First-principles data

cubic Fe$_{10}$GaB$_3$ (space group Fm$\bar{3}$m) | r²SCAN | density ρ 7.29 g/cc | energy above the lowest-energy combination of other phases 103 meV/atom | cohesion energy 4.95 eV per atom | total density of states (TDOS) at E$_F$ 0.41 per eV per atom
cubic Pd$_8$AlSi$_3$ (space group Pm$\bar{3}$m) | r²SCAN | bulk modulus B$_0$ 168 GPa
orthorhombic WRu$_2$Ir (space group Cmcm), (001) face | r²SCAN | work function 4.88 eV
pyrochlore lanthanum hafnate, (211) face, against: GaAs | r²SCAN (remark: a learned potential puts a cut that couldn't be used 0.46 J/m² lower) | IE (semilocal DFT) 5.62 eV | electron affinity χ from a semilocal functional 0.86 eV
monoclinic Ti$_2$WO$_7$ (space group P2$_1$/m) | r2SCAN+rVV10 | bulk modulus B$_0$ 107 GPa
monoclinic CsAsSeS$_5$ (space group P2$_1$/m) | r2SCAN+rVV10 | V/N 28.8 A^3/atom
valentinite (antimony trioxide) | r2SCAN+rVV10 | density ρ 5.92 g/cc | energy above the lowest-energy combination of other phases -39 meV/atom | cohesion energy 4.24 eV per atom; vs measured: density = 5.76 g/cm³ (valentinite); Sb2O3 (phase not stated): cohesive energy = 4.14 eV per atom (heats of formation)
rhombohedral Al$_4$GeSe$_2$ (space group R$\bar{3}$m) | r²SCAN | net magnetization 0.00 μB per atom
tetragonal Sr$_7$PtSn$_8$O$_{24}$ (space group P4mm) | r2SCANh | ε$_{inf}$ 3.87 | frequency of the softest optical mode at the Brillouin-zone center 54 cm-1 | top of the phonon spectrum at Γ with the LO–TO correction applied 783 cm-1
CeCu3Al4O12 (space group Im-3) | r²SCAN | density ρ 5.73 g/cc | energy above the lowest-energy combination of other phases 26 meV/atom | cohesion energy 5.63 eV per atom | total density of states (TDOS) at E$_F$ 0.68 per eV per atom
tetragonal Ti$_3$Os$_5$Ge$_2$ (space group P4/mbm), (301) face | r²SCAN | surface energy γ 1.70 J/m^2
Li2CaMo6Se8 (space group P1) | HSE | calculated bandgap 1.89 eV
tetragonal LiZnAsO$_4$ (space group I$\bar{4}$) | r²SCAN | formation enthalpy -1.73 eV per atom
monoclinic Sr$_3$As$_2$S$_6$ (space group C2/c) | r²SCAN | interband spacing to the next-higher band at the electron band edge 0.23 eV | minimum splitting between the top two valence bands near the VBM 0.35 eV | lowest hole effective mass in any crystal direction 0.40 mₑ | largest principal effective mass of holes 2.74 mₑ | abs(E$_v$↑ − E$_v$↓) 0.00 eV | separation ΔE between the top valence band and the next lower band at the hole band edge 0.47 eV
CsLaRh₄Si₄ (space group P4/mmm, No. 123) | r²SCAN | formation enthalpy -0.84 eV per atom
triclinic Ti$_3$B$_{27}$O$_9$N$_{25}$ (space group P1) | r²SCAN | density ρ 2.47 g/cc | energy above the lowest-energy combination of other phases 37 meV/atom | cohesion energy 6.81 eV per atom
LuCuZnSe3 (space group R3m) | HSE | calculated bandgap 1.94 eV
trigonal Nb$_3$C$_2$O$_2$ (space group P$\bar{3}$m1) | r²SCAN (remark: the magnetic order is undecided) | largest atomic magnetic moment 0.14 μ_B | saturation magnetization 0.09 T | absolute DOS spin polarization at E$_F$ 67 % | energy advantage of parallel spin alignment over the best alternative arrangement -0.4 meV per magnetic atom
monoclinic magnesium gallium selenide (space group P2/m), (001) face | r2SCAN+rVV10 | surface energy γ 0.13 J/m^2
rhombohedral Sc$_3$GaO$_6$ (space group R$\bar{3}$), (21$\bar{3}$4) face | r²SCAN | surface energy γ 1.44 J/m^2
orthorhombic Li$_2$NbO$_3$ (space group Immm) | r²SCAN | net magnetization 0.00 μB per atom
orthorhombic BiHf$_7$Zr$_8$O$_{32}$ (space group Cmm2), no spin | r²SCAN | density ρ 8.19 g/cc | cohesion energy 7.37 eV per atom
LaReOsSi2 (space group I-4m2) | r²SCAN | mean energy for a set of vacant lattice sites 2.31 eV
triclinic Bi$_3$AsO$_6$ (space group P$\bar{1}$) | r2SCAN, with faces that a learned potential relaxed and DFT didn't | formation energy of a 5 nm nanoparticle from MLIP-relaxed slabs (no DFT relaxation) -1.235 eV per atom